Crystal & Case & Functional & Remark & Result \\
\hline
clean TiN(100) & (dimethylamino)dimethyl(3,3,3-trifluoropropyl)silane adsorbed, slab cell with a surface area of 1.16 nm² & r²SCAN+rVV10 & - & change in the cell's dipole moment on adsorption (positive if its positive end points outward) 0.41 e Å; work function change upon adsorption -0.66 eV; zero-point energy (ZPE) contribution to the adsorption energy 0.04 eV; entropy change upon adsorption within the harmonic approximation, T = 250 °C, p = 1 bar -234 J/(mol K) \\
bare amorphous HfO2 & MoF6 adsorbed, 1.19 nm² cell & r²SCAN+rVV10 & a lower, reacted state exists; includes a rearrangement of the surface; one patch of a glass that a learned potential made & change in the cell's dipole moment on adsorption (positive if its positive end points outward) -0.47 e Å; zero-point energy (ZPE) contribution to the adsorption energy 0.05 eV; entropy change upon adsorption within the harmonic approximation, T = 250 °C, p = 1 bar -186 J/(mol K) \\
(101) face of α-cristobalite (SiO$_{2}$) bearing 4.9 silicon–hydrogen bonds per square nanometer & (1-ethyl-1,4-cyclohexadiene)(ethylbenzene)ruthenium adsorbed, slab cell with a surface area of 1.63 nm² & r²SCAN+rVV10 & - & change in the cell's dipole moment on adsorption (positive if its positive end points outward) -0.01 e Å; zero-point energy (ZPE) contribution to the adsorption energy 0.01 eV; entropy change upon adsorption within the harmonic approximation, T = 250 °C, p = 1 bar -188 J/(mol K) \\
Ru(0001) slab carrying a complete H adlayer in the fcc hollows & tricarbonyl(trimethylenemethane)ruthenium adsorbed, slab cell with a surface area of 1.01 nm² & r²SCAN+rVV10 & - & change in the cell's dipole moment on adsorption (positive if its positive end points outward) 0.11 e Å; work function change upon adsorption -0.19 eV; zero-point energy (ZPE) contribution to the adsorption energy 0.01 eV; entropy change upon adsorption within the harmonic approximation, T = 250 °C, p = 1 bar -169 J/(mol K) \\